| Crystal | Functional | Remark | Result |
|---|---|---|---|
| one Au atom on a free-standing trigonal-prismatic (1H) MoS$_2$ monolayer missing two adjacent S atoms from its upper face | r2SCAN+rVV10 | not checked against measurements | barrier to pass through the sheet from where it lands (from above) 5.07 eV; barrier to pass through the sheet from where it lands (from below) 2.95 eV |
| one Li atom on free-standing pristine monolayer 1H-MoS2, at 2% biaxial tension | RPBE on r2SCAN+rVV10 geometries | not checked against measurements; the saddle is unconfirmed; assumes that the spin changes freely | barrier to pass through the sheet from where it lands 3.92 eV |
| one Pd atom on free-standing monolayer 1H-WSe2 with two neighbouring empty Se columns | rev-vdW-DF2 on r2SCAN+rVV10 geometries | not checked against measurements; leaving the opening costs more | barrier to pass through the sheet from where it lands 1.54 eV |
| Rh adatom on a free-standing 1H-MoTe$_2$ monolayer with a V_Te2 column vacancy (top and bottom Te of the same column missing) | HSE06+rVV10 on r2SCAN+rVV10 geometries | not checked against measurements; a trap on the path costs more to leave; leaving the opening costs more | barrier to pass through the sheet from where it lands 0.30 eV |